KNiCl$_{3}$ [P6$_{3}$cm], (10$\bar{1}$0) surface plane, Cl-terminated, with KNiCl beneath, from the bulk band edges; r2SCAN+U; ionization potential (IP) 7.43 eV
Ba$_{4}$B$_{2}$ON$_{4}$ [Cmce], C-for-O substitution (CO); r2SCAN with HSE06 band edges; trap level E$_{t}$ − E$_{v}$ (3+/4+) 1.27 eV; trap depth E$_{c}$ − E$_{t}$ (3+/4+) 2.73 eV; trap level E$_{t}$ − E$_{v}$ (0/+) 1.60 eV; trap depth E$_{c}$ − E$_{t}$ (0/+) 2.41 eV; trap level E$_{t}$ − E$_{v}$ (−/0) 2.49 eV; trap depth E$_{c}$ − E$_{t}$ (−/0) 1.52 eV
BaTi2F10 [C2/c], interstitial H; DD-RSH-CAM; trap level E$_{t}$ − E$_{v}$ (0/+) 7.15 eV; trap depth E$_{c}$ − E$_{t}$ (0/+) 2.67 eV
ordered Ba$_{0.25}$Sr$_{0.75}$TiO$_{3}$ [P4/mmm], O-site vacancy (VO), 2h position, fractional coordinates 0.5, 0.5, 0.25, optimal growth conditions for forming this defect; r2SCAN with HSE06 band edges (remark: further charges may be stable; By its imaginary polar vibration the perfect crystal would distort at 0 K, and these numbers are for the undistorted form); defect formation energy with E$_{F}$ halfway between the VBM and CBM -3.30 eV
ordered Ga$_{0.75}$Al$_{0.25}$P [P$\bar{4}$3m], P-site vacancy (VP), in the growth limit that most favours this defect; r2SCAN with HSE06 band edges (remark: further charges may be stable); defect formation energy with E$_{F}$ halfway between the VBM and CBM 3.04 eV
TbBi$_{2}$O$_{4}$Br [P4/mmm], Br on the O site (BrO); hybrid DFT (HSE06) (remark: 4f levels left out); trap level E$_{t}$ − E$_{v}$ (0/+) 2.27 eV; trap depth E$_{c}$ − E$_{t}$ (0/+) 0.00 eV
CaCu5-type SrCu5 [P6/mmm], (10-11) surface, ending in Cu over Cu and Cu and, on the other side, ending in SrCu2 over Cu; DFT (r2SCAN); mean specific surface energy 1.23 J/m2; mean surface stress (f$_{xx}$ + f$_{yy}$)/2 (tension positive) 1.3 N/m
ordered AgIn$_{0.5}$Al$_{0.5}$Te$_{2}$ [I$\bar{4}$], Ag on the In site (AgIn), in the growth limit that most favours this defect; r2SCAN+rVV10 with HSE06 band edges (remark: further charges may be stable); defect formation energy with E$_{F}$ halfway between the VBM and CBM 0.57 eV
Cd$_{5}$OS$_{4}$ [I$\bar{4}$m2], N-for-S substitution (NS), 4f site at (0, 0.5, 0.66), at the chemical potential limit giving the lowest defect formation energy; r2SCAN with HSE06 band edges; defect formation energy with E$_{F}$ halfway between the VBM and CBM 3.24 eV
BaS$_{3}$ [P2$_{1}$2$_{1}$2], S-site vacancy (VS), 4c site (0.19, 0.21, 0.59), most favorable growth conditions for this defect; r2SCAN+rVV10 with HSE06 band edges (remark: The perfect crystal gains by a distortion that a defect or a carrier set off in another calculation, so it is probably unstable at 0 K, and these numbers are for the undistorted form); E$_{form}$ at the VBM (q = +2) 0.80 eV; E$_{form}$ at the VBM (q = 0) 0.66 eV; E$_{form}$ at the VBM (q = -1) 2.51 eV; E$_{form}$ at the VBM (q = -2) 3.71 eV
tetradymite (Bi$_{2}$Te$_{2}$S) [R$\bar{3}$m], Bi–Te exchange defect, charge: 0; r2SCAN+rVV10; E$_{f}$ (close antisite pair) 1.50 eV
melilite-type Ba$_{2}$MgSi$_{2}$O$_{7}$, O-site vacancy (VO), 4e site at (0.36, 0.86, 0.75), most favorable growth conditions for the defect; r2SCAN with HSE06 band edges (remark: further charges may be stable; From another starting structure this defect rearranged the whole cell, so a lower form exists, its energies are upper limits, and its levels may be wrong); E$_{form}$ at the VBM (q = +1) -2.09 eV; E$_{form}$ at the VBM (q = 0) 1.05 eV
LaScGe [I4/mmm], neutral Ge vacancy, Ge-rich; DFT (r2SCAN); formation energy of the unrelaxed defect 3.57 eV; change in total magnetic moment 1.3 Bohr magnetons
K2Y4Cu4Se9 [C2/m], (001) surface, ending in Se over Y, Se and Cu, from the bulk band edges; hybrid DFT (HSE06); ionization potential (IP) 5.01 eV
ordered TiGe$_{0.5}$Si$_{1.5}$ [Pmmn], (100) surface plane, Ti$_{2}$GeSi$_{3}$-terminated, with Ti$_{2}$GeSi$_{3}$ beneath; DFT (r2SCAN); surface energy 1.99 J/m2
polar orthorhombic HfO$_{2}$ [Pca2$_{1}$], Si-for-Hf substitution neighboring a Mg-for-Hf substitution (SiHf–MgHf); hybrid DFT (HSE06) (remark: the host may rearrange around Mg_Hf–Si_Hf(0)); trap level E$_{t}$ − E$_{v}$ (2−/0) 1.79 eV; trap depth E$_{c}$ − E$_{t}$ (2−/0) 4.29 eV
HgCd2S3 [Cc], N on S's site, site 4a at 0.37 0.25 0.63, in the growth that favours it most; r2SCAN+rVV10 with HSE06 band edges; E$_{form}$ at the VBM (q = +3) 3.36 eV; E$_{form}$ at the VBM (q = +2) 3.65 eV; E$_{form}$ at the VBM (q = -1) 4.78 eV
ScTiFe$_{4}$ [F$\bar{4}$3m], (111) surface plane, Fe-terminated, with Ti beneath; DFT (r2SCAN); work function Φ 3.63 eV
BaPt$_{2}$S$_{3}$ [P4$_{1}$2$_{1}$2], (100) surface plane, Pt-terminated, with S beneath; DFT (r2SCAN); surface energy 0.91 J/m2
Ca2W3O8 [Cm], (22-3) surface, ending in W2O4 (out of Ca2W3O8) over Ca2W3O8, from the bulk band edges; r2SCAN+U; ionization potential (IP) 5.18 eV
NaNd$_{2}$OsO$_{6}$ [P2$_{1}$/c], (11$\bar{3}$) surface plane, O-terminated, with 2 O beneath, from the bulk band edges; hybrid DFT (HSE06) (remark: 4f levels left out); ionization potential (IP) 5.77 eV
rhombohedral BiI$_{3}$, I-site vacancy (VI); r2SCAN+rVV10 with HSE06 band edges (remark: further charges may be stable); trap level E$_{t}$ − E$_{v}$ (−/+) 1.68 eV; trap depth E$_{c}$ − E$_{t}$ (−/+) 1.40 eV
gamma-Li$_{3}$PS$_{4}$, (110) surface plane, Li-terminated, with S, Li and S beneath, from the bulk band edges; DFT (r2SCAN); ionization potential (IP) 6.03 eV
ordered CuIn$_{0.5}$Al$_{0.5}$S$_{2}$ [I$\bar{4}$2m], Cr-for-Cu substitution (CrCu); r2SCAN with HSE06 band edges; zero-phonon line energy E$_{ZPL}$ for capture of a hole by the defect with charge 0 1.06 eV; relaxation energy for hole capture in charge state 0 0.15 eV; emission peak energy for radiative hole capture in charge state 0 0.92 eV; full width at half maximum of the emission band at 300 K for hole capture at charge 0 0.20 eV
BaPt [P6$_{3}$/mmc], (10$\bar{1}$0) surface plane, Ba-terminated, with 2 Pt beneath; DFT (r2SCAN); average surface stress (f$_{xx}$ + f$_{yy}$)/2 (positive in tension) 1.7 N/m
CuTeSeCl [P2$_{1}$/c]; r2SCAN+rVV10; theoretical direct gap E$_{g}$^dir 1.04 eV; theoretical SOC-corrected band gap 0.93 eV
Zn$_{3}$WN$_{4}$ [Pmn2$_{1}$], Ce-for-Zn substitution (CeZn), Wyckoff position 2a (0, 0.17, 0); r2SCAN with HSE06 band edges; trap level E$_{t}$ − E$_{v}$ (+/2+) 1.52 eV; trap depth E$_{c}$ − E$_{t}$ (+/2+) 2.32 eV; trap level E$_{t}$ − E$_{v}$ (0/+) 3.02 eV; trap depth E$_{c}$ − E$_{t}$ (0/+) 0.82 eV; trap level E$_{t}$ − E$_{v}$ (−/0) 3.54 eV; trap depth E$_{c}$ − E$_{t}$ (−/0) 0.30 eV
monoclinic ZrO$_{2}$ [P2$_{1}$/c], Sr-for-Zr substitution neighboring a F-for-O substitution (SrZr–FO); hybrid DFT (HSE06) (remark: the host may rearrange around Sr_Zr(0)); E$_{b}$ (> 0 is attractive) for neutral pair from neutral constituents 4.28 eV
Ca$_{4}$SiN$_{4}$ [P2$_{1}$/c], (10$\bar{1}$) surface plane, Ca-terminated, with Ca and 2 N beneath; DFT (r2SCAN); outward displacement of the outermost Ca atoms relative to the slab centre -0.35 Å
CaCu$_{2}$S$_{2}$ [P$\bar{3}$m1], Tb-for-Ca substitution (TbCa); r2SCAN with HSE06 band edges (remark: further charges may be stable); unpaired electron count excluding 4f shells at charge +1 0.00; unpaired electron count excluding 4f shells at charge 0 1
BaMn$_{2}$F$_{6}$ [P$\bar{3}$1m], (10$\bar{1}$0) surface plane, terminated by 2 F, with Mn beneath; r2SCAN+U; average surface stress (f$_{xx}$ + f$_{yy}$)/2 (positive in tension) 0.2 N/m
diamond cubic Si [Fd-3m], Bi on Si's site next to Sn on Si's site; hybrid DFT (HSE06); E$_{b}$ (> 0 is attractive) for Bi$_\text{Si}^{+}$ + Sn$_\text{Si}^{0}$ → (Bi$_\text{Si}$–Sn$_\text{Si}$)$^{+}$ 0.00 eV